DFT-r2SCAN gives an added S atom in cobalt disilicide (CoSi2) (space group Fm-3m) (on a Co site, having kicked out the Co atom) (remark: not checked against measurements; probably only metastable against splitting into two defects) a ΔE_f relative to the most stable S site (Co-rich limit set by E_f = 0 for a native defect) of 1.36 eV, a ΔE_f relative to the most stable S site (Si-rich limit set by E_f = 0 for a native defect) of 1.58 eV and a formation energy relative to the most stable S site, at the midpoint of the chemical potential range of 1.13 eV.